Computed values

| crystal | space group | theory | average volume per atom [A^3/atom] |
|---|---|---|---|
| Sr2MnB2O6 | P2_1/c | PBE+U | 13.7 |